Simulation summary

Task: estimate the PET-OMat-S (machine-learned potential) result for Ag₂Cu₃Al₅ (space group No. 12).
Answer: formation energy -0.12 eV per atom

Q: What does PBEsol give for Al₄P₃N (space group No. 215)?
A: The formation energy is -0.64 eV per atom.

Task: estimate the PBEsol result for Pb2TeSe (space group Pmc21).
Answer: formation energy -0.42 eV per atom

Q: What does PBEsol give for ScHf₂C₃ (space group No. 164)?
A: The formation energy is -0.77 eV per atom.

Q: What does r²SCAN give for Au₂InGa₂ (space group No. 194)?
A: The formation energy is -0.27 eV per atom.

Q: What does PET-OMat-S (machine-learned potential) give for MoReS₄ (space group No. 8) (remark: doubtful: it includes the strain energy of another functional's geometry)?
A: The formation energy is -0.59 eV per atom.

Q: What does PBEsol give for tetragonal hafnia (remark: doubtful: it includes the strain energy of another functional's geometry)?
A: The formation energy is -3.62 eV per atom.
As measured, HfO2 (phase not stated) has a formation enthalpy of -1140 kJ/mol (293 K).

Task: estimate the optB88-vdW result for SnSiGe2O8 (space group Immm).
Answer: formation energy -2.05 eV per atom

Task: estimate the LDA result for In₄AlAs₅ (space group No. 82) (remark: doubtful: it includes the strain energy of another functional's geometry).
Answer: formation energy -0.23 eV per atom

Q: What does TPSS give for Y2Sc3AlN6 (space group Cm) (remark: doubtful: it includes the strain energy of another functional's geometry)?
A: The formation energy is -1.71 eV per atom.

Task: estimate the PBE result for Sb₄PO₄Cl (space group No. 12).
Answer: formation energy -0.88 eV per atom

Q: What does PET-MAD-S 1.6 (machine-learned potential) give for LiBC₅ (space group No. 38)?
A: The formation energy is -0.22 eV per atom.

Task: estimate the PET-MAD-S 1.6 (machine-learned potential) result for a 2D form of 2H-tungsten ditelluride (1 layer thick) (remark: doubtful: it includes the strain energy of another functional's geometry).
Answer: formation energy -0.07 eV per atom

Task: estimate the LDA result for TaNbS₂Se₂ (space group No. 12) (remark: doubtful: it includes the strain energy of another functional's geometry).
Answer: formation energy -1.01 eV per atom

Q: What does r2SCAN+SOC give for In₂TeS₂ (space group No. 44) (remark: doubtful: it includes the strain energy of another functional's geometry)?
A: The formation energy is -0.62 eV per atom.

Q: What does PBE+D3(BJ) give for CuSnO₂ (space group No. 99)?
A: The formation energy is -0.82 eV per atom.

Task: estimate the vdW-DF-cx result for a 2D form of WMoTe₄ (space group No. 6) (1 layer thick) (remark: doubtful: it includes the strain energy of another functional's geometry).
Answer: formation energy -0.01 eV per atom

Task: estimate the PBE result for Al₂TaNbO₈ (space group No. 8).
Answer: formation energy -2.91 eV per atom

Task: estimate the PBEsol result for VMoWNbO₈ (space group No. 47) (remark: doubtful).
Answer: formation energy -2.24 eV per atom

Task: estimate the PBEsol result for K3Na2Cl5 (space group Immm).
Answer: formation energy -1.92 eV per atom

Q: What does PET-OMAD-S (machine-learned potential) give for a 2D form of Sc₂Ge₂S₅ (space group No. 164) (1 layer thick) (remark: doubtful: it includes the strain energy of another functional's geometry)?
A: The formation energy is -1.15 eV per atom.

Task: estimate the PBE result for TlGaSeS (space group No. 69).
Answer: formation energy -0.60 eV per atom

Task: estimate the PBEsol result for zirconium titanate (ZrTiO₄) (space group No. 47).
Answer: formation energy -3.23 eV per atom
Experimentally, ZrTiO4 (Pbcn) has a formation enthalpy of -2024.1 kJ/mol, or -3.4964 eV/atom (298 K).

Task: estimate the r2SCAN+rVV10 result for BiSbSTe2 (space group Cm) (remark: doubtful: it includes the strain energy of another functional's geometry).
Answer: formation energy -0.25 eV per atom